First-principles data

Fe2AsI (P-6m2) / PBEsol / average DOS within approximately ±0.2 eV of the Fermi level 1.071 states/eV per atom / ⟨vF⟩ 2.372 10⁵ m/s / spin polarization near the Fermi level -45.06 % / maximum site-projected spin moment 2.044 μB / modulus of rigidity (Hill average) 17.35 GPa / E_VRH 46.88 GPa
HfTiS2Se2 (Pm) / PBE (remark: doubtful) / average DOS within approximately ±0.2 eV of the Fermi level 0.128 states/eV per atom
hafnium germanide (Hf3Ge2) (P4/mbm), (100) surface plane, 3.5 Å thick film / r2SCAN / average DOS within approximately ±0.2 eV of the Fermi level 1.264 states/eV per atom
LaB12 (Fm-3m), (001) surface, 3.8 Å film / PBE / average DOS within approximately ±0.2 eV of the Fermi level 0.199 states/eV per atom
cerium iron cobalt germanide (CeFeCoGe2) (I-4m2), (100) surface plane, 4.0 Å thick film / PBEsol (remark: doubtful) / average DOS within approximately ±0.2 eV of the Fermi level 0.978 states/eV per atom
rock-salt InP (110) surface (Fm-3m), 9.8 Å thick film / rev-vdW-DF2 / average DOS within approximately ±0.2 eV of the Fermi level 0.556 states/eV per atom
Ni3Sn (P63/mmc), (0001) surface, 8.4 Å film / WC (remark: doubtful) / average DOS within approximately ±0.2 eV of the Fermi level 0.921 states/eV per atom
TaSiC2 (10-10) surface (P63mc), 13.9 Å thick film / PBE / average DOS within approximately ±0.2 eV of the Fermi level 0.317 states/eV per atom